{"compound": "tetragonal PbB2Se4", "space_group": "No. 97", "system": "(100) surface, 11.1 Å film", "method": "TASK", "E_vac − E_VBM [eV]": 5.76}
{"compound": "AgCdAlTe3", "space_group": "Cm", "system": "(010) surface, 4.4 Å film", "method": "r2SCAN+D4", "E_vac − E_VBM [eV]": 5.45}
{"compound": "monoclinic Si2GeSn", "space_group": "No. 10", "system": "(100) surface, 6.7 Å film, hydrogen-capped", "method": "DFT (PBEsol)", "E_vac − E_VBM [eV]": 4.28}
{"compound": "Al2TeSe", "system": "two-dimensional crystal", "method": "HSE06@PBE", "E_vac − E_VBM [eV]": 5.64}
{"compound": "KMg2Cd2As3", "space_group": "R-3m", "system": "(11-20) surface, 8.8 Å film", "method": "DFT-LDA", "E_vac − E_VBM [eV]": 4.55}
{"compound": "monoclinic HgCsFCl2", "space_group": "No. 11", "system": "(010) surface, 11.2 Å film", "method": "MS-B86bl", "E_vac − E_VBM [eV]": 6.11}
{"compound": "hexagonal NaICl2", "space_group": "No. 194", "system": "(10-10) surface, 11.4 Å film", "method": "LAK", "E_vac − E_VBM [eV]": 6.29}
{"compound": "CuInS2", "space_group": "R3m", "system": "(11-20) surface, 9.7 Å film", "method": "N12-SX", "E_vac − E_VBM [eV]": 5.08, "experimental value": "CuInS2 (I-42d): ionisation energy = 5.05 eV"}
{"compound": "AlNaP2Se6", "system": "two-dimensional crystal", "method": "MS0", "E_vac − E_VBM [eV]": 6.48}
{"compound": "orthorhombic Cu2O3", "space_group": "No. 43", "system": "(110) surface, 14.9 Å film", "method": "mBEEF", "E_vac − E_VBM [eV]": 7.47}
{"compound": "trigonal CuYMgP2", "space_group": "No. 156", "system": "(11-20) surface, 16.0 Å film", "method": "WC", "E_vac − E_VBM [eV]": 3.68}
{"compound": "PbSnSSe", "space_group": "Cm", "system": "(010) surface, 10.6 Å film", "method": "DFT-LDA", "E_vac − E_VBM [eV]": 5.04}